Computed values

With GGA-PBEsol, we obtain for the (0001) surface of D024 ZrPt3 in P63/mmc (20.8 Å film) a work function of 5.06 eV. With HSE, we obtain for the FeAsTe (010) surface in No. 14 (6.0 Å thick) a surface energy of 1.02 J/m². With HSE, we obtain for the TaSn₂ (101) surface in No. 140 (6.5 Å thick) (remark: doubtful: the cells may differ in a second way, such as a distortion that only some of them made, so their differences needn't come from the stated change) a work function of 4.15 eV. Calculations on a bromine dopant on an oxygen site (BrO) (site 1 of 2) in paramelaconite (Cu₄O₃) (1 of 12 replaced) with SevenNet-0 (machine-learned potential) yield a substitution energy of 2.24 eV. With HSE, we obtain for the (11-20) surface of MnCuGa in P-6m2 (6.1 Å film) a net magnetic moment of 1.37 μB per atom. Calculations on the BeGeAs₂ (110) surface in No. 122 (11.4 Å thick) with HSE yield a computed smallest direct gap of 1.639 eV. Calculations on a neutral Na vacancy in NaBa3IrO6 in R-3c (44-atom cell) with GGA-PBEsol yield a density of states within about 0.4 eV of the Fermi level of 0.408 states/eV per atom, a spin polarisation near the Fermi level of -55.84 %, a net spin moment of the cell of 8.997 μB and a largest spin moment on one atom of 1.033 μB. Calculations on a platinum dopant on a copper site (PtCu) in PdCuAl₂ in No. 123 (1 of 8 replaced) with r²SCAN (remark: doubtful) yield a substitution energy of -1.69 eV. With r²SCAN+rVV10, we obtain for the (001) surface of YScIr in Pnma (8.6 Å film) a density of states within about 0.2 eV of the Fermi level of 0.886 states/eV per atom. With HSE12, we obtain for a sulfur dopant on an oxygen site (S_O) (site 2 of 3) in SrHfV₂O₈ in No. 12 (1 of 32 replaced) a computed widest gap near the Fermi level of 4.297 eV and a computed gap between filled and empty levels of 4.297 eV. Calculations on Cs₂MoF₆ in No. 164 with TASK yield a largest spin moment on one atom of 1.804 μB. Calculations on the La₆GaSb₂ (101̄0) surface in No. 189 (7.4 Å thick) with HSE (remark: doubtful: it includes the strain energy of another functional's geometry) yield a surface energy of 0.85 J/m². With vdW-DF, we obtain for a neutral hydrogen monovacancy (VH) (site 3 of 3) in SrMg₂H₆ in No. 123 (cell size N_atoms = 72) (remark: doubtful: a missing or small moment may come from starting with too little spin, or none) a computed widest gap near the Fermi level of 2.082 eV and a computed gap between filled and empty levels of 0.000 eV. With SevenNet-l3i5 (machine-learned potential), we obtain for a calcium dopant on a magnesium site (CaMg) (next to 1 Mg, 9 Ni, 3 Rh and 3 Y) in Mg₃YRhNi₇ in No. 8 (1 of 9 replaced) a substitution energy of 0.17 eV. Calculations on the (100) surface of K2LaReN4 in I-4 (15.2 Å film) with HSE yield a surface energy of 0.31 J/m². With HSE, we obtain for the InSeO₃F (010) surface in No. 11 (10.2 Å thick) an ionization potential of 7.88 eV. Calculations on a magnesium dopant on a gold site (MgAu) in fischesserite (Ag₃AuSe₂) (1 of 4 replaced) with optB86b-vdW (remark: doubtful: it includes the strain energy of another functional's geometry) yield a substitution energy of -0.78 eV. With TPSS, we obtain for a neutral arsenic monovacancy (VAs) (site 5 of 7) in In₈PAs₇ in No. 6 (32-atom supercell, elemental reference states) (remark: doubtful: it includes the strain energy of another functional's geometry) a formation energy of 2.13 eV. With r²SCAN, we obtain for a titanium dopant on a tantalum site (TiTa) in copper(II) tantalate (CuTa₂O₆) in No. 44 (1 of 8 replaced) a net spin moment of the cell of 3 μB and a largest spin moment on one atom of 0.673 μB. Calculations on the WPt₃Ni (001) surface in No. 15 (8.8 Å thick) with HSE yield a computed band gap of 0.00 eV. Calculations on the (010) surface of CdHg2Zn2Te5 in R3m (6.7 Å film) with r²SCAN yield an ionization potential of 5.34 eV. With GGA-PBEsol, we obtain for a neutral indium monovacancy (VIn) in Y₄InSe₃ in No. 139 (cell size N_atoms = 32) a density of states within about 0.4 eV of the Fermi level of 0.400 states/eV per atom. Calculations on a lead dopant on an indium site (PbIn) (9-fold site) in AgIn₅ in No. 140 (1 of 20 replaced) with GGA-PBEsol (remark: doubtful) yield a substitution energy of 0.16 eV. Calculations on CaScHf₂N₄ in No. 74 with HISS yield a density of states within about 0.4 eV of the Fermi level of 0.133 states/eV per atom.